Q: What does HSE06 at r²SCAN's lattice give for a F-on-O substitution in monoclinic InGaZnO$_{4}$ (space group P2/m, No. 10) (row-ordered Ga/Zn, charge state +1, Cs symmetry)?
A: The length of the defect's F-Zn bond is 2.150 Å.